Formula & System & Theory & Remark & Quadrupole coupling C_Q of ⁷¹Ga [MHz] \\
\hline
amorphous multicomponent oxide with In, Ga and Zn cations in a mole ratio of 1:2:1 & Ga atom (bonded to 4 O and 1 H; to 4 O without the defect; 2.20 Å from the defect) at an O vacancy with one H 3.5 Å away (charge -1; as H on metal; the missing O was bonded to 1 In and 2 Ga; the metals nearest to the vacant site are In at 1.5 Å, Ga at 1.7 Å, In at 2.6 Å, Ga at 2.9 Å and Ga at 3.2 Å) & LAK on r2SCAN geometries & such values missed their lab check; a learned potential made the glass; metals trap two of the electrons, and in HSE06 such forms are almost never as stable as charge +1 & 27.9 \\